{"compound": "Ca2LaUS6", "space_group": "R3", "method": "HSE06", "calculated band gap [eV]": 2.8}